Formula; Symmetry; Theory; Result; measured
YAlO3; Pnma, orthorhombic; Boltzmann equation in r2SCAN; "share of the lattice thermal conductivity that is tunnelling between modes at 300 K by the Boltzmann equation in r2SCAN 5.00 %; ratio of the best direction's lattice thermal conductivity to the worst's at 300 K by the Boltzmann equation in r2SCAN 1.26; lattice thermal conductivity in its worst direction at 300 K by the Boltzmann equation in r2SCAN 9.74 W/(m K); mean width of the phonons, as a share of their frequency, at 300 K by the Boltzmann equation in r2SCAN 1.50 %; mean lattice thermal conductivity in r2SCAN at 300 K 11.3 W/(m K)"; thermal conductivity = 11 W/(m K) (orthorhombic)
AgGe3Te4; Pm, monoclinic; Boltzmann equation in r2SCAN; "share of the lattice thermal conductivity that is tunnelling between modes at 300 K by the Boltzmann equation in r2SCAN 27.52 %; mean width of the phonons, as a share of their frequency, at 300 K by the Boltzmann equation in r2SCAN 4.95 %"; -